- ordered Ba₀.₂₅Ca₀.₇₅Se (P6₃/mmc): r2SCAN+rVV10 volume 28.0 Å³ per atom
- La₂IrPdGe₄ (Amm2): DFT-r2SCAN volume 21.0 Å³ per atom